Simulation summary

* (010) N₃NbTa₂ surface [Imm2, no. 44], 9.0 Å thick film: PW91 workfunction 4.35 eV
* Ga₂STe, two-dimensional (2D) nanosheet: r2SCAN meta-GGA calculated bandgap 1.35 eV
* MoSeTe [R3m, no. 160], two-dimensional (2D) nanosheet, 1-layer: r2SCAN meta-GGA (remark: doubtful) CBM depth below vacuum 3.38 eV
* CdHg₂S₃ [P3m1, no. 156], neutral V_Hg (site 1 of 2), 24 atoms per supercell: DFT-LDA (remark: doubtful: the moment doesn't fit the electron count, so bands are partly filled on this k-mesh) M_tot per cell 0.658 Bohr magnetons, largest atomic spin magnetic moment 0.099 Bohr magnetons
* NbSeTe [P6₃mc, no. 186], two-dimensional (2D) nanosheet, 2L: PBE+D3(BJ) cleaving energy 0.63 J/m^2
* AlInO₆Sc₂ [R3, no. 146], neutral V_Al, 40 atoms per supercell: r2SCAN meta-GGA M_tot per cell 3 Bohr magnetons, largest atomic spin magnetic moment 0.540 Bohr magnetons
* AsNbPTa [Imm2, no. 44]: PET-OMat-S (machine-learned potential) polycrystalline shear modulus in the Voigt-Reuss-Hill approximation 100.9 GPa, aggregate Young's modulus Y (VRH) 255.2 GPa
* MnN₂O₆ [Pa3̄, no. 205]: PBE+U largest atomic spin magnetic moment 4.542 Bohr magnetons
* CaH2O2 [P-3m1], sheet, 4 layers: PBE+D3(BJ) vertical distance between the top and bottom atoms 18.52 angstrom, mean interlayer d-spacing 4.763 angstrom
* Na₄O₁₂Sb₃Ta [P1̄, no. 2]: DFT (PBE) formation energy -1.84 eV/atom
* Ga2AlSb3 [P3m1], (11-20) surface, 4.4 Å film: DFT (PBEsol) ionization potential (IP) 4.86 eV
* CGeSi₂ [P4̄m2, no. 115]: DFT (PBEsol) mean atomic volume 15.0 Å^3/atom
* (010) AlAs₅Ga₄ surface [Cm, no. 8], 4.0 Å thick film: DFT (PBEsol) calculated lowest direct bandgap 1.821 eV; vs measured: Al0.2Ga0.8As (alloy, F-43m): band gap = 1.76 eV (film, low temperature, -400 mV bias, photocurrent onset)
* Ge₂Mg₆Si [Immm, no. 71], neutral Hᵢ, relative to the pure elements, supercell of 36 atoms: DFT-LDA defect formation enthalpy ΔHf 1.05 eV
* AlGaInN₆Sc₃ [Cm, no. 8]: BLYP CBM effective mass 0.48 m_e
* B2 nickel monoaluminide, Pb_Al, 1/16 substitution: PET-OMat-S (machine-learned potential) ΔE_sub 3.09 eV